compound	space group	theory	remark	calculated band gap [eV]	expt.
alpha-ThSi2-type LaGe2	-	r2SCAN meta-GGA	-	0.00	band gap 0 eV (ThSi2 type (tI12), a metal, no gap)
TbCsO2	P63/mmc	r2SCAN+rVV10	4f levels left out	3.31	-
In2BiTe3	P-3m1	r2SCAN+rVV10	-	0.00	-
Ag2GeO3	P212121	HSE06 hybrid DFT	-	1.50	Ag2GeO3 (phase not stated): band gap 1.8 eV